anatase polymorph of TiO$_2$ with 1 Ca and 2 Ta incorporated substitutionally at Ti sites for every 16 formula units, lowest arrangement found, stress-free by LDA (remark: the same calculation in r2SCAN+rVV10 missed its lab check; the rutile cell can't hold a distortion that may lower it; these methods wrongly put other TiO2 phases below rutile) → energy with the rutile phase taken as zero -13.5 meV per formula unit
TiO$_2$:S (α-PbO$_2$ structure, 1 S_O in the 8-f.u. cell), stress-free by PBEsol (remark: the same calculation in r2SCAN+rVV10 missed its lab check; functionals give different forms of the α-PbO2-type cell; these methods wrongly put other TiO2 phases below rutile; the α-PbO2-type cell's phonons weren't tested) → energy with the rutile phase taken as zero -20.5 meV per formula unit
α-PbO$_2$-type TiO$_2$ with 2 Dy substituted for Ti and 1 O vacancy per 12 formula units, lowest arrangement found, stress-free by PBEsol (remark: the same calculation in r2SCAN+rVV10 missed its lab check; the rutile cell is partly reconstructed; the rutile cell can't hold a distortion that may lower it; the α-PbO2-type cell is partly reconstructed; these methods wrongly put other TiO2 phases below rutile; the α-PbO2-type cell's phonons weren't tested) → energy with the rutile phase taken as zero -75.2 meV per formula unit
substitutionally doped TiO$_2$ (α-PbO$_2$ prototype, 8 formula units) with Sb occupying 2 of the Ti sites and N occupying 2 of the O sites, lowest arrangement found, stress-free by LDA (remark: the same calculation in r2SCAN+rVV10 missed its lab check; these methods wrongly put other TiO2 phases below rutile; the α-PbO2-type cell's phonons weren't tested) → energy with the rutile phase taken as zero -40.6 meV per formula unit
anatase TiO2 with 3 Sc for Ti and 1 interstitial Sc in 12 formula units, lowest arrangement found, stress-free by PBEsol (remark: the same calculation in r2SCAN+rVV10 missed its lab check; the rutile cell can't hold a distortion that may lower it; these methods wrongly put other TiO2 phases below rutile) → energy with the rutile phase taken as zero -97.4 meV per formula unit
α-PbO2-type TiO2 with 1 La for Ti and 1 Sb for Ti in 8 formula units, lowest arrangement found, stress-free by HSE06 on r2SCAN+rVV10 geometries (remark: the same calculation in r2SCAN+rVV10 missed its lab check; the rutile cell is partly reconstructed; functionals give different forms of the rutile cell; the α-PbO2-type cell is partly reconstructed; these methods wrongly put other TiO2 phases below rutile; the α-PbO2-type cell's phonons weren't tested) → energy with the rutile phase taken as zero -40.8 meV per formula unit
brookite TiO2 with 1 Zr for Ti in 8 formula units, stress-free by PBEsol (remark: the same calculation in r2SCAN+rVV10 missed its lab check; these methods wrongly put other TiO2 phases below rutile; the brookite cell's phonons weren't tested) → energy with the rutile phase taken as zero -48.9 meV per formula unit
α-PbO$_2$-type TiO$_2$ with 2 Al substituted for Ti and 1 O vacancy per 16 formula units, one quasi-random cell, stress-free by r2SCAN+rVV10 (remark: this method missed its lab check; these methods wrongly put other TiO2 phases below rutile; the α-PbO2-type cell's phonons weren't tested) → energy with the rutile phase taken as zero 19.9 meV per formula unit